Calculated properties

HSE06 ΔSCF on r2SCAN+rVV10 geometries gives a surface Zr atom (bonded to 6 O, and to S of the adsorbate; 1.6 Å below the adsorbate-free surface's top heavy atom) beside intact adsorbed MeSH on hydroxylated monoclinic ZrO2(-111), with 4.5 bridging OH per nm² (coverage 0.75 per nm²) (remark: its lab check passed, but had no case like this; its calibration, in a metal, may not carry over; at best metastable, as a reacted form is lower; less sure for a transition metal in a compound) a core-level Zr 3d5/2 binding energy (from the vacuum level of the adsorbate-free surface, calibrated to one measured line) of 185.83 eV.